Computed values

Compound	Symmetry	Case	expt.	Functional	Result
AuTlSe2	I-4m2	-0.5% biaxial strain in the (001) plane	-	r2SCAN	ε_zz (z normal to the (001) plane) 0.637 %
CoNiO2	P2/m	-2% biaxial strain in the (010) plane	-	PBE	magnetic moment per atom 0.0 μB per atom
rhombohedral NaNbN2	R-3m, No. 166	+2% strain along the [1-100] axis, no transverse cell relaxation	-	r2SCAN	strain energy E_s 5.916 meV/atom; σ (uniaxial, tension positive) 8.058 GPa
rhombohedral Fe2CoMn	R3m, No. 160	-	-	PET-OMat-S (machine-learned potential)	volume 10 Å^3/atom
monoclinic MoMn3O8	P2/m, No. 10	biaxial ε_∥ = +1%, (001) plane	-	PBE	volume 10 Å^3/atom
hexagonal HfO2	P6_3mc, No. 186	-	HfO2 (phase not stated): smallest direct gap 5.9 eV	LDA	calculated lowest direct bandgap 4.619 eV
Sr3TiMoO7	I4mm	+1.6% uniaxial strain along [100]	-	PBEsol	near-Fermi-level density of states (DOS, window half-width ≈ 0.4 eV) 0.230 states/eV per atom; strain energy E_s 2.663 meV/atom; σ (uniaxial, tension positive) 4.237 GPa
B6N3AsP2	Cm	+1% biaxial strain in the (001) plane	-	PBEsol	cell parameter a 15.35 Å; b lattice parameter 2.923 Å; c lattice constant 4.813 Å; mass density 3.748 g/cc; mean nearest-neighbour (NN) spacing 1.690 Å; shortest center-to-vertex distance in the B coordination polyhedron 1.571 Å
cubic Fe13Ge3	Pm-3m, No. 221	-	-	PBE	near-Fermi-level density of states (DOS, window half-width ≈ 0.4 eV) 0.890 states/eV per atom; spin polarization near E_F -4.96 %; maximum local spin moment 2.454 μ_B
rhombohedral Li2BiNbO6	R-3, No. 148	-	-	PBEsol	bulk elastic modulus 127 GPa
orthorhombic HfTiSiGe	Pmm2, No. 25	at 4 GPa	-	PBE	near-Fermi-level density of states (DOS, window half-width ≈ 0.2 eV) 0.518 states/eV per atom
GaN	P-6m2	-	GaN (P63mc): Young's modulus 320 GPa; GaN (hexagonal, P63mc): shear modulus 121 GPa (Voigt average of measured single-crystal stiffnesses)	rev-vdW-DF2	isotropic shear modulus μ (Hill approximation) 43.39 GPa; E_Hill 112.0 GPa; C11 395.4 GPa; C12 215.5 GPa; C13 20.46 GPa